Calculations on the etch step *Ti + *OH + HF(g) → *Ti-F + H2O(g) (HF turning OH into H2O; once the site has reacted with 1 HF) on clean rutile TiO2(110) surface (surface area of 1.15 nm² per cell) with RPBE//r²SCAN+rVV10 (remark: not checked against measurements; a better way to the gas may need less; no saddle was found; sensitive to the slab's thickness) yield an overall barrier (largest rise from any state to a later one, desorption included) of 0.74 eV.
With HSE06 on r²SCAN geometries, we obtain for an O atom (bonded to 3 Ga; 3.41 Å from the defect) at interstitial H (charge -1; as a hydroxyl; nearest metals Ga at 2.5 Å, Ga at 2.5 Å, Ga at 2.5 Å, Zn at 2.6 Å and Ga at 3.2 Å) in amorphous Ga-Zn oxide (Ga:Zn = 5:1) (remark: such values missed their lab check; a learned potential made the glass; metals trap two of the electrons) a quadrupole coupling C_Q of ¹⁷O of 4.66 MHz.
Calculations on Si on Zr's site next to a vacancy of O in monoclinic ZrO2 in P21/c (charge +2, at a 4-fold site of O and a 3-fold site of O, C1 symmetry) with RPBE at r²SCAN's lattice yield a mean distance from Si to 4 O neighbours (for the defect's Si) of 1.693 Å.
Calculations on the band of the Si-O stretch of OH bonded to Si (mixed with the motion of the slab's own bonds; the higher in wavenumber of 2 such; one mode per cell) at the reacting site after the step Ge-O-H* + HfCl4 → Ge-O-HfCl3* + HCl (earlier: GeCl4 binds at O-H and loses Cl as HCl, then H2O replaces the grafted group's Cl with OH, releasing HCl (three times)) on (101)-oriented alpha-cristobalite SiO2 with 4.9 Q3 Si-OH surface sites per nm² (in-plane cell area of 1.6 nm²) with rev-vdW-DF2 (remark: the product may have lower forms) yield a mean length of the stretching bonds of 1.625 Å.
With HSE, we obtain for a B_N center in c-BN (M_tot = 2 μ_B at q = 0, M_tot = 1 μ_B at q = -1) (remark: the spin is unsure; such values missed their lab check) a relaxation energy (charge 0, from the geometry of charge -1) of 0.74 eV, a Huang Rhys factor (charge 0, from the geometry of charge -1) of 6.5, an effective phonon energy (charge 0, along the 0/-1 configuration coordinate) of 105 meV, a relaxation energy (charge -1, from the geometry of charge 0) of 0.79 eV, a Huang Rhys factor (charge -1, from the geometry of charge 0) of 6.4 and an effective phonon energy (charge -1, along the 0/-1 configuration coordinate) of 116 meV.
Calculations on Ta substituting for Si at the Si-core Lomer edge dislocation in SiC in F-43m, cubic (Burgers vector 1/2⟨110⟩, line along ⟨110⟩, glide plane (001), core structure: 5/7 ring, one defect per 12.3 Å of line) with HSE06 on r²SCAN geometries (remark: not checked against measurements; the crystal between the cell's cores is strongly sheared) yield a most stable charge state (at the core, Fermi level at mid-gap) of 1 e and a most stable charge state (in the bulk, Fermi level at mid-gap) of 1 e.
Calculations on a Fe_i center in zinc-blende GaAs in F-43m, cubic (lowest formation energy configuration for each q) with DD-r²SCAN yield a relaxation volume (charge +2, Fermi level at the valence band top) of 16.2 Å³, a relaxation volume (charge +2, Fermi level at the conduction band bottom) of 52.6 Å³, a slope of the formation energy with tensile biaxial strain in the (001) plane (charge +2, Fermi level at the valence band top) of -87 meV/%, a slope of the formation energy with tensile strain under uniaxial stress along [110] (charge +2, Fermi level at the valence band top, minimum over orientations) of -46 meV/% and a slope of the formation energy with tensile strain under uniaxial stress along [110] (charge +2, Fermi level at the valence band top, maximum over orientations) of -39 meV/%.
With PBE0-D3(BJ) on r²SCAN+rVV10 geometries, we obtain for the reaction Ta-N + HBr → Ta-Br + H-N of one molecule with one Ta-N bond in vitreous Ta3N5 (at one representative 2.12 Å Ta–N bond, attacked Ta coordinated by 6 N, leaving N by 4 Ta at 88°, 99° and 171° to that bond) (remark: a learned potential made the glass) a calculated gap of the cell at Γ (before the molecule comes) of 2.97 eV, a calculated gap of the cell at Γ (with the molecule beside it, before it reacts) of 2.97 eV and a calculated gap of the cell at Γ (in the product) of 2.91 eV.